Calculations on Li4NbCu3O8 (No. 12) (+1.5% isotropic strain within the (001) plane) with PBEsol (remark: doubtful) yield a net spin moment of 0.19 μB/atom.

With PBEsol, we obtain for CrNbO4 (No. 119) ((110) plane strained biaxially by +1%, remaining dimensions unchanged) a net spin moment of 0.49 μB/atom.

Calculations on CdMnTe2 (No. 47) with revTPSS yield a net spin moment of 0.00 μB/atom.

With PBE, we obtain for LaOs3Pb2 (P6/mmm) (remark: doubtful) a net spin moment of 0.05 μB/atom.